SiO₂ layer on Si₀.₅Ge₀.₅(001) strained to match silicon in-plane, Si dangling bond (backed by two Si and one Ge, a centre of the Pb family) near the interface, 0.9 Å into the Si0.5Ge0.5 from interface 1, total charge +1, reaction: Si-H + H on an anion → bare Si + H2 by DFT-r2SCAN (remark: one path at one site in one model; the reactants have a lower arrangement; a lower spin state wasn't relaxed; only H's modes are counted; the same calculation in HSE06 missed its lab check) => zero-point energy contribution to the forward reaction barrier for hydrogen (¹H) -0.132 eV, forward-barrier shift from zero-point motion with deuterium -0.093 eV, change in reverse barrier height due to zero-point energy, H case 0.037 eV, ZPVE correction to the reverse reaction barrier with D 0.026 eV, reaction-energy shift from zero-point motion for ¹H -0.169 eV, ΔE_ZPE (reaction, D) -0.120 eV
reaction HCl* + O* → OH* + Cl* on Mo(321) by r2SCAN+rVV10//rev-vdW-DF2 (remark: not checked against measurements) => energy change of the surface reaction, each species adsorbed on its own -2.15 eV
ClF₃ on the 2×1 reconstructed Si(100) surface terminated by one Cl per dimer atom, coverage 0.85 per nm², reacted: split into Cl (on Si) and 3 × F (on Si), 3 Cl-F bonds opened by ωB97M-V//r2SCAN+rVV10 (remark: not checked against measurements; other products may be lower) => reactive chemisorption energy, gas-phase reference (negative = exothermic) -11.20 eV
amorphous In2O3, O atom (bonded to 3 In; 3.58 Å from the defect) at an O vacancy (charge 0; the missing O was bonded to 4 In; nearest metals In at 1.8 Å, In at 2.2 Å, In at 2.9 Å, In at 3.0 Å and In at 3.1 Å) by LAK on r2SCAN geometries (remark: such values missed their lab check; a learned potential made the glass; it may ionize in a larger cell; includes a lasting rearrangement of the glass; the sign means little, as η is near 1) => NQCC C_Q for ¹⁷O 2.89 MHz
gas-phase reaction SiCl(NH2)3 → SiCl(NH2)2 + NH2 by ωB97M(2)//PBE0-D3(BJ) (remark: not checked against measurements) => enthalpy of bond dissociation at 298 K 474.1 kJ/mol
alpha-Al₂O₃, P_{O}, neutral charge state, 1 unpaired electron, defect concentration 1 × 10²⁰ cm⁻³ by PBEsol (partly with r2SCAN force constants) + T-matrix and Boltzmann transport (remark: the same calculation in r2SCAN missed its lab check; leaves out scattering by the defect's spin or reorientation) => mean inverse phonon lifetime at 2 THz from the defect mass difference alone 0.025 ns⁻¹, mean inverse phonon lifetime at 3 THz from the defect mass difference alone 0.14 ns⁻¹, mean inverse phonon lifetime at 4 THz from the defect mass difference alone 0.49 ns⁻¹, mean inverse phonon lifetime at 6 THz from the defect mass difference alone 4.1 ns⁻¹, mean inverse phonon lifetime at 8 THz from the defect mass difference alone 14 ns⁻¹, mean inverse phonon lifetime at 12 THz from the defect mass difference alone 27 ns⁻¹
aqueous-phase conversion of [Rh(OH)₂(H₂O)₄]⁺ to [Rh(OH)₃(H₂O)₃] with release of H⁺ by PBE0-D3(BJ)/SMD//B3LYP-D4 with 12 explicit outer waters (remark: the same calculation in ωB97M-V/SMD missed its lab check; the method's mean absolute error on like measurements is 2.2 log units) => pKa value at 25 °C 4.1
OH-terminated amorphous HfO₂ (6.7 OH nm⁻²), reaction MoO2Cl2 → MoO2Cl* + Cl* at a full inhibitor layer of butylphosphonic acid (bound by BuPO3H2 + OH* → PC4H10O3* + H2O; 3.3 per nm²), in-plane cell area 1.19 nm², pressure of the gas 10 Pa by transition-state theory on r2SCAN+rVV10 (remark: not checked against measurements; an unconfirmed saddle; one patch of a glass that a learned potential made; the product can fall back, so it assumes a further step that takes 1 s; with estimated vibrations) => log10 of the net rate per site in s⁻¹ at 250 °C, ignoring competing reactions -6.2, log10 of the net rate per site in s⁻¹ at 400 °C, ignoring competing reactions -7.9, log10 of the net rate per site in s⁻¹ at 550 °C, ignoring competing reactions -8.9